compound; case; method; remark; result
dissociation step *Al(CH3)F2 → *AlF2 + *CH3 on the (110) facet of W; -; r²SCAN+rVV10//rev-vdW-DF2; this method puts whole depositions too far uphill; ΔE of reaction with adsorbates at infinite separation -0.45 eV
a free-standing (100) film of 6 cation layers cut from monoclinic (P21/c) Hf0.5Zr0.5O2; Hf and Zr in alternate planes, with 2 HF taken up on each face per 27 Å² cell; HSE06 on r²SCAN+rVV10 geometries; "this method missed its lab check; sensitive to the arrangement of H; the k-mesh can miss a band edge"; ionisation potential from the bulk valence band maximum averaged over the two faces 8.76 eV
amorphous Si3N4 with 4.3 NH2 and 4.3 NH per nm²; "reaction N-H* + Hf(MeCp)2Me(OMe) → N-Hf(MeCp)2Me* + MeOH (Hf(MeCp)2Me(OMe) = methoxo(methyl)bis(methylcyclopentadienyl)hafnium) at a full inhibitor layer of butanal (bound by butanal → C4H8O*; 0.9 per nm²), 1.16 nm² cell, gas at 10 Pa"; transition-state theory on r²SCAN+rVV10; "not checked against measurements; its edge-sharing tetrahedra may be unusually reactive; one patch of a glass that a learned potential made; the slab has a lower form; with estimated vibrations"; "log10 of the net rate per site in s⁻¹ at 150 °C, ignoring competing reactions -6.2; log10 of the net rate per site in s⁻¹ at 250 °C, ignoring competing reactions -5.9; log10 of the net rate per site in s⁻¹ at 350 °C, ignoring competing reactions -5.6"
dissociation of adsorbed ScCl2 to adsorbed ScCl and Cl on Sc/Si-terminated ScSi(010) (unit cell with c < a < b); -; harmonic transition-state theory on optB88-vdW//rev-vdW-DF2; "the same calculation in rev-vdW-DF2 missed its lab check on barriers; the program warned about an electronic state; no saddle was found on the path"; "lg(k_fwd/s⁻¹) at 200 °C 3.4; lg(k_fwd/s⁻¹) at 300 °C 5.2; lg(k_fwd/s⁻¹) at 400 °C 6.4; log10 of the backward rate constant in site⁻¹ s⁻¹ at 300 °C and unit coverages 12.1"